r²SCAN gives the interface between TaIr and silicon(100) an interfacial energy per unit area (γ_int) of 0.53 J/m^2. r²SCAN gives the interface between ZrIr3 and 4H-SiC(000-1) an interfacial energy per unit area (γ_int) of 1.23 J/m^2. r²SCAN predicts that the interface between yttrium dihydride and aluminum nitride (0001) has an interfacial energy per unit area (γ_int) of 1.39 J/m^2. r²SCAN gives the interface between HfIr3 and 3C-SiC(110) an interfacial energy per unit area (γ_int) of 1.62 J/m^2. r²SCAN gives the interface between Lu3Si5 and silicon(111), with Ge segregation an interfacial energy per unit area (γ_int) of 0.26 J/m^2. r²SCAN predicts that YNi on SiGe(110) has an interfacial energy per unit area (γ_int) of -1.04 J/m^2. r²SCAN predicts that the interface between ScZn12 and 6H-SiC(0001) has an interfacial energy per unit area (γ_int) of 1.66 J/m^2. r²SCAN predicts that the interface between scandium monosilicide and silicon(100), with Au segregation has an interfacial energy per unit area (γ_int) of 0.85 J/m^2. r²SCAN gives ZrB12 on CdSe(0001) an interfacial energy per unit area (γ_int) of 1.31 J/m^2. r²SCAN predicts that the interface between VCoSi and gallium phosphide (100) has an interfacial energy per unit area (γ_int) of 1.33 J/m^2. r²SCAN gives the interface between titanium aluminide and Cd2SeTe(110) an interfacial energy per unit area (γ_int) of 0.56 J/m^2. r²SCAN gives the interface between AgZn and β-Ga2O3(-201) an interfacial energy per unit area (γ_int) of 0.99 J/m^2. r²SCAN gives the interface between CuGa2 and germanium(110) an interfacial energy per unit area (γ_int) of 0.62 J/m^2. r²SCAN gives the interface between Pd3P and 6H-SiC(0001) an interfacial energy per unit area (γ_int) of 1.09 J/m^2. r²SCAN gives the interface between iridium ditelluride and 3C-SiC(110) an interfacial energy per unit area (γ_int) of 1.99 J/m^2. r²SCAN predicts that Mg2Y on AlGaN2(0001) has an interfacial energy per unit area (γ_int) of -0.55 J/m^2.